Cl1 F7 Mg4 in Pm, no. 6 / r2SCAN (remark: doubtful: two programs disagree under PBEsol) / crystallographic density Dx 2.692 g/cm^3 / c 9.745 angstrom
ordered Al₀.₅Ga₁.₅Te₃ in P1, no. 1 / PBEsol / crystallographic density Dx 5.399 g/cm^3 / mean nearest-neighbour distance 2.597 angstrom / a 7.209 angstrom / cell parameter along the b axis 7.213 angstrom / c 7.266 angstrom / mean nearest-neighbour (NN) distance of aluminum for a coordination number of 4 2.637 angstrom
ZrTiGe2O8 in Immm / r2SCAN / crystallographic density Dx 5.430 g/cm^3 / mean nearest-neighbour distance 1.924 angstrom / a 5.954 angstrom / cell parameter along the b axis 6.444 angstrom / c 6.573 angstrom / mean nearest-neighbour (NN) distance of titanium for a coordination number of 6 1.969 angstrom
Li1 P1 Sn1 in P6₃mc, no. 186 / r2SCAN / crystallographic density Dx 4.176 g/cm^3 / mean nearest-neighbour distance 2.743 angstrom / a 4.827 angstrom / c 6.172 angstrom / average of the 10 shortest interatomic distances from the Sn site 3.024 angstrom
ordered BaS₀.₅Te₀.₅ in R3m, no. 160 / HSE06 / crystallographic density Dx 4.761 g/cm^3 / mean nearest-neighbour distance 3.300 angstrom / a 4.646 angstrom / c 24.31 angstrom / minimum Ba–neighbor distance d_min 3.233 angstrom
Hf1 Nb3 S8 in C2/m, no. 12 / r²SCAN+D3(BJ) / crystallographic density Dx 4.939 g/cm^3 / mean nearest-neighbour distance 2.483 angstrom / a 11.78 angstrom / cell parameter along the b axis 6.858 angstrom / c 8.364 angstrom / β angle of the conventional unit cell 134.7 degrees
Al1 As7 Ga6 in R3m, no. 160 / r2SCAN / crystallographic density Dx 5.052 g/cm^3 / mean nearest-neighbour distance 2.454 angstrom / a 4.009 angstrom / c 68.70 angstrom / average of the 4 shortest interatomic distances from the As site 2.455 angstrom
BaSrFe2O6 in Fm-3m / r2SCAN / crystallographic density Dx 6.114 g/cm^3 / mean nearest-neighbour distance 2.105 angstrom / a 7.775 angstrom / mean nearest-neighbour (NN) distance of barium for a coordination number of 12 2.749 angstrom / mean nearest-neighbour (NN) distance of strontium for a coordination number of 12 2.749 angstrom
ordered K₁.₅Na₀.₅HOCl in Pm, no. 6 / r2SCAN / crystallographic density Dx 2.063 g/cm^3 / mean nearest-neighbour distance 1.992 angstrom / a 6.283 angstrom / cell parameter along the b axis 4.041 angstrom / c 8.074 angstrom / β angle of the conventional unit cell 105.7 degrees
Ti2Ag2NiCuZn2 in P-4m2 / r2SCAN / crystallographic density Dx 8.119 g/cm^3 / mean nearest-neighbour distance 2.640 angstrom / average of the 8 shortest interatomic distances from the Ag site 2.657 angstrom
Ir1 Ti2 in I4/mcm, no. 140 / r2SCAN / crystallographic density Dx 9.409 g/cm^3 / mean nearest-neighbour distance 2.630 angstrom / a 6.066 angstrom / c 5.525 angstrom / average of the 15 shortest interatomic distances from the Ti site 3.082 angstrom
In2 Mg1 S2 Se2 in P1, no. 1 / r2SCAN / crystallographic density Dx 4.150 g/cm^3 / mean nearest-neighbour distance 2.502 angstrom / a 5.745 angstrom / cell parameter along the b axis 5.797 angstrom / c 6.981 angstrom / mean nearest-neighbour (NN) distance of selenium for a coordination number of 3 2.593 angstrom
Al2 B1 In1 N1 P3 in Cm, no. 8 / r2SCAN / crystallographic density Dx 3.545 g/cm^3 / mean nearest-neighbour distance 2.007 angstrom / a 11.78 angstrom / cell parameter along the b axis 3.620 angstrom / c 6.357 angstrom / β angle of the conventional unit cell 98.03 degrees
Ga1 In1 S4 Sr1 in P4/nbm, no. 125 / r2SCAN / crystallographic density Dx 3.821 g/cm^3 / mean nearest-neighbour distance 2.474 angstrom / a 7.488 angstrom / c 6.206 angstrom / average of the 4 shortest interatomic distances from the In site 2.445 angstrom
O3 S3 Sc4 in C2, no. 5 / PBEsol / crystallographic density Dx 3.212 g/cm^3 / mean nearest-neighbour distance 2.198 angstrom / a 5.527 angstrom / cell parameter along the b axis 11.26 angstrom / c 5.528 angstrom / β angle of the conventional unit cell 103.1 degrees
Ni1 Pd1 Si4 in P4/mmm, no. 123 / r2SCAN / crystallographic density Dx 5.309 g/cm^3 / mean nearest-neighbour distance 2.376 angstrom / mean nearest-neighbour (NN) distance of nickel for a coordination number of 8 2.353 angstrom / mean nearest-neighbour (NN) distance of palladium for a coordination number of 8 2.488 angstrom
Ag2 La3 Ni1 in P4/mmm, no. 123 / PBEsol / crystallographic density Dx 7.812 g/cm^3 / mean nearest-neighbour distance 3.126 angstrom / a 3.612 angstrom / c 11.26 angstrom / avg. 1NN shell distance (La site) 3.350 angstrom
Br1 Cd1 Cl1 O2 Sr2 in I4mm, no. 107 / r2SCAN / crystallographic density Dx 4.953 g/cm^3 / mean nearest-neighbour distance 2.524 angstrom / a 4.329 angstrom / c 15.56 angstrom / average of the 4 shortest interatomic distances from the Cd site 2.165 angstrom
rhombohedral PbZrO₃ in R3c, no. 161 / PBEsol / crystallographic density Dx 8.091 g/cm^3; vs experimental value: PbZrO3 (Pbam): density = 8.3 g/cm³
Ga1 Mg2 Na1 O4 in I-42m, no. 121 / HSE06 / crystallographic density Dx 3.443 g/cm^3 / mean nearest-neighbour distance 1.937 angstrom / a 4.836 angstrom / c 8.467 angstrom / average of the 4 shortest interatomic distances from the Na site 2.250 angstrom
Bi2O3 in R3m / HSE06+D3 / crystallographic density Dx 8.201 g/cm^3 / mean nearest-neighbour distance 2.138 angstrom / a 6.563 angstrom / c 7.588 angstrom / average of the 3 shortest interatomic distances from the Bi site 2.216 angstrom; vs experimental value: Bi2O3 (α (bismite), P21/c): density = 9.371 g/cm³ (298 K, X-ray density)
O1 Sc3 Sn1 in Pm-3m, no. 221 / r2SCAN / crystallographic density Dx 5.103 g/cm^3 / mean nearest-neighbour distance 2.406 angstrom / a 4.443 angstrom / average of the 2 shortest interatomic distances from the Sc site 2.222 angstrom
Ti2WAl3 in Cmmm / r2SCAN / crystallographic density Dx 6.388 g/cm^3 / mean nearest-neighbour distance 2.708 angstrom / a 4.047 angstrom / cell parameter along the b axis 11.07 angstrom / c 4.185 angstrom / average of the 12 shortest interatomic distances from the W site 2.793 angstrom
Al4 Ga1 In1 Te6 in Cm, no. 8 / r²SCAN+D3(BJ) / crystallographic density Dx 4.546 g/cm^3 / mean nearest-neighbour distance 2.604 angstrom / a 18.22 angstrom / cell parameter along the b axis 4.114 angstrom / c 10.72 angstrom / β angle of the conventional unit cell 105.9 degrees
Cu2InAlS4 in I-42m / r2SCAN / crystallographic density Dx 4.187 g/cm^3 / mean nearest-neighbour distance 2.306 angstrom / a 5.417 angstrom / c 10.74 angstrom / average of the 4 shortest interatomic distances from the In site 2.487 angstrom
La2Ir2Ag in Immm / r2SCAN / crystallographic density Dx 11.22 g/cm^3 / mean nearest-neighbour distance 2.798 angstrom / a 4.577 angstrom / cell parameter along the b axis 5.921 angstrom / c 8.410 angstrom / average of the 4 shortest interatomic distances from the Ag site 2.820 angstrom
cubic CdS in F-43m, no. 216, +1% [001] uniaxial strain / r2SCAN / crystallographic density Dx 4.719 g/cm^3 / mean nearest-neighbour distance 2.546 angstrom / shortest bond length from Cd to its first coordination sphere 2.546 angstrom / distance from cadmium to the furthest atom in its first coordination sphere 2.546 angstrom / mean transverse normal strain -0.428 %; vs experimental value: unstrained CdS (cubic, F-43m): density = 4.82 g/cm³
Li2 S4 Si1 Zn1 in I-42m, no. 121 / r2SCAN / crystallographic density Dx 2.562 g/cm^3 / mean nearest-neighbour distance 2.230 angstrom / a 5.210 angstrom / c 11.25 angstrom / average of the 4 shortest interatomic distances from the Li site 2.394 angstrom
wurtzite CdO in P6₃mc, no. 186 / r2SCAN / crystallographic density Dx 6.562 g/cm^3 / mean nearest-neighbour distance 2.190 angstrom / a 3.652 angstrom / c 5.627 angstrom / average of the 4 shortest interatomic distances from the Cd site 2.198 angstrom; vs experimental value: CdO (rock-salt, Fm-3m): density = 8.15 g/cm³
ordered In₀.₂₅Ga₀.₂₅Al₀.₅Sb in P-4m2, no. 115 / r2SCAN / crystallographic density Dx 4.904 g/cm^3 / mean nearest-neighbour distance 2.695 angstrom / a 4.435 angstrom / c 12.49 angstrom / average of the 4 shortest interatomic distances from the Sb site 2.713 angstrom
Al2 As1 Ba2 P3 Sr1 in Cm, no. 8 / r2SCAN / crystallographic density Dx 4.003 g/cm^3 / mean nearest-neighbour distance 2.652 angstrom / a 16.12 angstrom / cell parameter along the b axis 4.101 angstrom / c 7.872 angstrom / β angle of the conventional unit cell 111.4 degrees
Fe2 Na1 S4 Tl1 in Cm, no. 8 / r2SCAN (remark: not the ground state; doubtful) / crystallographic density Dx 4.616 g/cm^3 / mean nearest-neighbour distance 2.327 angstrom / a 11.87 angstrom / cell parameter along the b axis 5.065 angstrom / c 6.535 angstrom / β angle of the conventional unit cell 121.1 degrees